Simulation summary

- clean Ru(0001), reaction SiH3(NiPr2) → SiH2(NiPr2)* + H* (SiH3(NiPr2) = (diisopropylamino)silane) at a full inhibitor layer of butanethiol (bound by BuSH → C4H9S* + ½ H2; 5.7 per nm²), less one molecule per cell,, cell footprint 1.57 nm²: r²SCAN+rVV10 (remark: not checked against measurements; other bonds change too) energy of the adsorbed products relative to the separated reactants -1.48 eV
- decomposition of surface-bound CH₃CHC to surface-bound CH₂CHC and hydrogen adatom on Mo(321): optB88-vdW//rev-vdW-DF2 (remark: not checked against measurements) reaction energy with each species adsorbed separately -0.84 eV